Calculated properties

GGA-PBEsol gives the band of the symmetric Ge-Si stretch of Si bonded to two Cl and two Ge (mixed with the symmetric Si-Cl stretch of Cl bonded to Si; motion of the slab's own bonds; one mode per cell) at the reacting site after the step SiCl2(g) → SiCl2* (at the two atoms of one dimer (bare Ge and bare Ge)) on Si(001)-2×1 with adsorbed H on all spectator sites (slab model with a cell area of 2.4 nm²) (remark: the product may have lower forms; less sure, as it couples to atoms that were held) a band position (harmonic approximation) of 291 1/cm.
ωB97X-D3(BJ) gives gaseous VOCl⁻ (quartet, anion of: chlorooxovanadium) an ω_1 (harmonic, 3 modes in ascending order) of 116 1/cm, an ω_2 (harmonic, 3 modes in ascending order) of 325 1/cm and an ω_3 (harmonic, 3 modes in ascending order) of 948 1/cm.
PBEsol at r2SCAN's lattice predicts that Ca on Hf's site next to N on O's site in monoclinic HfO2 (P21/c) (charge +2, at a 3-fold site of O, C1 symmetry, local vibrational mode: the highest of 2) (remark: its lab check passed, but had no case like this) has a harmonic wavenumber ν̃ of 1050 1/cm.
r2SCAN+rVV10 gives the band of the bend of CH bonded to two C and Hf (mixed with the C-C stretch of CH bonded to two C and Hf; O-C stretch of CH3 bonded to O; the 2nd highest in wavenumber of 5 such; 6 modes per cell) at the reacting site after the step O-H* + Hf(MeCp)2Me(OMe) → O-Hf(MeCp)2(OMe)* + CH4 on α-cristobalite SiO2(101) with 4.9 single silanols per nm² (1.6 nm² cell) (remark: such values missed their lab check in r2SCAN+rVV10; the product may have lower forms) a harmonic band position averaged over modes with intensities as weights of 1066 1/cm and a harmonic frequency with H replaced by D of 885 1/cm.
GGA-PBEsol gives the band of the antisymmetric Si-N stretch of NH bonded to two Si (mixed with the rock of NH2 bonded to Si; one mode per cell) at the reacting site after the step N-H* + Hf(NEtMe)4 → N-Hf(NEtMe)3* + HNEtMe on β-Si3N4(0001) with 6.0 NH2 and 6.0 NH per nm² (1.5 nm² cell) (remark: such values missed their lab check in r2SCAN+rVV10; the product may have lower forms) a band position (harmonic approximation) of 903 1/cm.
ωB97X-D3(BJ) predicts that gaseous AlHCl2⁻ (doublet, anion of: dichlorohydridoaluminium) has an ω_1 (harmonic, 6 modes in ascending order) of 139 1/cm, an ω_2 (harmonic, 6 modes in ascending order) of 396 1/cm, an ω_3 (harmonic, 6 modes in ascending order) of 426 1/cm, an ω_4 (harmonic, 6 modes in ascending order) of 562 1/cm, an ω_5 (harmonic, 6 modes in ascending order) of 595 1/cm and an ω_6 (harmonic, 6 modes in ascending order) of 1749 1/cm.
HSE06 at r2SCAN's lattice gives Si substituting for Ga paired with Mg substituting for Zn (Si_Ga–Mg_Zn) in InGaZnO4 (P2/m, No. 10) (Ga and Zn ordered in rows, charge +1, C1 symmetry, local vibrational mode: the 3rd highest of 4, mostly of atoms other than the defect's Si) (remark: its lab check passed, but had no case like this) a harmonic wavenumber ν̃ of 816 1/cm.
r2SCAN+rVV10 predicts that the band of the Al-Cl stretch of Cl bonded to Al (one mode per cell) at the reacting site after the step MoOCl4 → MoOCl3* + Cl* on adsorbate-free Al(111) (slab model with a cell area of 1.1 nm²) (remark: such values missed their lab check in r2SCAN+rVV10; the product may have lower forms) has a band position (harmonic approximation) of 425 1/cm.
ωB97X-D3(BJ) predicts that gaseous SnOCl⁺ (singlet, rearranged, cation of: chlorooxotin) has an ω_1 (harmonic, 3 modes in ascending order) of 201 1/cm, an ω_2 (harmonic, 3 modes in ascending order) of 596 1/cm and an ω_3 (harmonic, 3 modes in ascending order) of 746 1/cm.
GGA-PBEsol gives the band of the symmetric stretch of H bonded to two Ga (mixed with the antisymmetric stretch of H bonded to two Ga; one mode per cell) at the reacting site after the step H2(g) → H* + H* (at an adatom and the nearest rest atom (bare Ga and bare Ga)) on clean GaN(0001)-2×2 with Ga adatoms (slab model with a cell area of 1.0 nm²) (remark: the product may have lower forms) a band position (harmonic approximation) of 1026 1/cm.
HSE06 at r2SCAN's lattice predicts that Ge on Ga's site next to interstitial H in β-Ga2O3 (C2/m) (charge 0, at a 4-fold site of Ga, C1 symmetry, local vibrational mode: the 3rd highest of 3, a bend or wag of H across its bonds to Ge and Ga) has a harmonic wavenumber ν̃ of 1111 1/cm.
PBEsol at r2SCAN's lattice predicts that a Si-on-C antisite defect paired with Mg substituting for Si (Si_C–Mg_Si) in 4H-SiC (4H polytype, charge 0, C3v symmetry, local vibrational mode: the highest of 2, mostly of atoms other than the defect's Mg, 2-fold degenerate, in a phonon gap) (remark: its lab check passed, but had no case like this) has a harmonic wavenumber ν̃ of 682 1/cm.
rev-vdW-DF2 gives the band of the in-plane vibration of H bonded to three W (the lower in wavenumber of 2 such; one mode per cell) at the reacting site before the step Cl* + H* → HCl (earlier: HCl dissociates at a bond to H) on adsorbate-free W(110) (slab model with a cell area of 1.1 nm²) (remark: such values missed their lab check in r2SCAN+rVV10) a band position (harmonic approximation) of 732 1/cm.
ωB97X-D3(BJ) predicts that gaseous SO2⁺ (doublet, cation of: sulfur dioxide) has an ω_1 (harmonic, 3 modes in ascending order) of 427 1/cm, an ω_2 (harmonic, 3 modes in ascending order) of 1180 1/cm and an ω_3 (harmonic, 3 modes in ascending order) of 1341 1/cm.
r2SCAN+rVV10 gives the band of the symmetric Si-Cl stretch of Cl bonded to Si (mixed with the Si-Si stretch of SiH bonded to two Cl and Si; one mode per cell) at the reacting site after the step SiH2Cl2(g) → SiHCl2* + H* (at the two atoms of one dimer (bare Si and bare Si)) on clean Si0.75Ge0.25(001)-2×1 (2.4 nm² cell) (remark: the product may have lower forms) a band position (harmonic approximation) of 535 1/cm.
r²SCAN predicts that interstitial H paired with Ga substituting for In (H_i–Ga_In) in bixbyite In2O3 (Ia-3, No. 206) (charge +1, C1 symmetry, local vibrational mode: the 4th highest of 4, mostly of atoms other than the defect's H, in a phonon gap) (remark: its lab check passed, but had no case like this) has a harmonic wavenumber ν̃ of 278 1/cm.